Simulation summary

Compound, Symmetry, Case, Method, Remark, Result
α-quartz SiO2, P3221, "As on Si's site next to interstitial H, in its lowest form at each charge", HSE06, not checked against measurements, "change in defect formation energy at -1.5% volumetric strain under hydrostatic deformation, charge state 0 76 meV; change in defect formation energy at +1.5% volumetric strain under hydrostatic deformation, charge state 0 -69 meV; strain-induced shift in formation energy under -2% in-plane biaxial strain on (001), charge state q = 0 225 meV; strain-induced shift in formation energy under +2% in-plane biaxial strain on (001), charge state q = 0 -181 meV; formation energy at -1% strain under [100] uniaxial stress relative to the unstrained crystal, charge state 0, energetically most favourable orientation 23 meV; formation energy at +1% strain under [100] uniaxial stress relative to the unstrained crystal, charge state 0, energetically most favourable orientation -71 meV"
ZnGaInO₄, P2/m, "Sn–Li complex (Sn(Ga)–Li(Zn)), ordered cations, ground-state configuration in each charge state", HSE06, the pair may not be bound; the supercell may bias an open shell's anisotropy; not checked against measurements, "formation energy relative to the unstrained crystal at -1.5% hydrostatic volume strain, charge +2, Fermi energy at the valence band edge 207 meV; formation energy relative to the unstrained crystal at +1.5% hydrostatic volume strain, charge +2, Fermi energy at the valence band edge -210 meV; change in defect formation energy at -2% biaxial strain in the (001) plane for charge state +2, with the Fermi level at the VBM -105 meV; change in defect formation energy at -1% strain under uniaxial stress along [100], charge state +2, Fermi level at the VBM -1 meV; change in defect formation energy at +1% strain under uniaxial stress along [100], charge state +2, Fermi level at the VBM -2 meV"
β-Si₃N₄, -, "O–C complex (Oᵢ–C(N)), energetically preferred configuration in each charge state", HSE06, the supercell may bias an open shell's anisotropy; not checked against measurements, "change in defect formation energy at -1.5% volumetric strain under hydrostatic deformation, charge state 0 120 meV; strain-induced shift in formation energy under -2% in-plane biaxial strain on (001), charge state q = 0 272 meV; formation energy at -1% strain under [100] uniaxial stress relative to the unstrained crystal, charge state 0, energetically most favourable orientation 0 meV; formation energy at +1% strain under [100] uniaxial stress relative to the unstrained crystal, charge state 0, energetically most favourable orientation -78 meV"
MgO, Fm3̄m, "S incorporated on the O sublattice (S(O)), energetically preferred configuration in each charge state", HSE06, not checked against measurements, "formation energy relative to the unstrained crystal at -1.5% hydrostatic volume strain, charge +2, Fermi energy at the valence band edge 331 meV; formation energy relative to the unstrained crystal at +1.5% hydrostatic volume strain, charge +2, Fermi energy at the valence band edge -324 meV; E_f(ε) − E_f(0) for charge state q = +2 with EF at the VBM, biaxial strain ε = -2% in the (001) plane, most favorable orientation 703 meV; E_f(ε) − E_f(0) for charge state q = +2 with EF at the VBM, biaxial strain ε = +2% in the (001) plane, most favorable orientation -540 meV; ΔE_form (-1% strain, uniaxial stress ∥ [110], q = +2, EF at VBM, most stable orientation) 106 meV; ΔE_form (+1% strain, uniaxial stress ∥ [110], q = +2, EF at VBM, most stable orientation) -163 meV"